First-principles data

At the RPBE level, diffusive transport of sulfur in the bulk of iridium (remark: the same calculation in r2SCAN missed its lab check) shows a diffusion activation energy Q, including any defect formation of 2.62 eV.
At the r2SCAN meta-GGA level, boundary diffusion of Nb in fcc Rh along the Σ11 (113)[1$\bar{1}$0] symmetric tilt boundary (remark: this method missed its lab check) shows a Q ∥ [1$\bar{1}$0] (incl. any defect formation) of 2.31 eV, a Q ∥ [33$\bar{2}$] (incl. any defect formation) of 3.27 eV, a minimum activation energy over directions, referenced to bulk diffusion of -1.36 eV and an activation energy in the easiest direction minus the bulk value, plus the segregation energy of -1.41 eV.